Calculated properties

Q: What does mBEEF give for As2CdIn2P2Si (Fmm2) (remark: doubtful: it includes the strain energy of another functional's geometry)?
A: The energy of mixing from CdIn2SiAs4 and CdIn2SiP4 in the I-42m structure is 6.439 meV/atom.